Computed values

monoclinic BiRb2F6 (P21/c) by r²SCAN => formation energy relative to the convex hull 64 meV per atom, cohesive energy per atom 3.62 eV/atom, density ρ 4.47 g/cm^3, spin-orbit-corrected formation energy per atom -2.548 eV/atom
tetragonal Ir2V5Nb (P-4m2) by r²SCAN => EFG tensor eigenvalue V_zz for Ir -0.71 ×10²¹ V/m², Ir quadrupolar asymmetry parameter η_Q 0.97